DFT results

formula, case, functional, remark, equilibrium trap charge state with EF at Ev of a-HfO₂ [e], stable charge state with the Fermi level at the conduction band minimum of a-HfO₂ [e]
"missing O atom with S added, near the boundary of amorphous HfO₂ on amorphous SiO₂", "1.2 Å deep in a-HfO₂, measured from interface 1", HSE06, one site in one model; shallow levels aren't counted; the passivant doesn't stay bonded at the defect; the defect moves or rebonds away from this site; includes a wider rearrangement of the stack; a more oxidized form may be more stable, 6, 0.00
an O vacancy near the interface of amorphous HfO2 on amorphous Al2O3, "0.9 Å into the amorphous Al2O3 from interface 1, at a site bonded to 2 Al + 1 Hf", HSE06, one site in one model; shallow levels aren't counted; a lower structure may be missing, 2, 0.00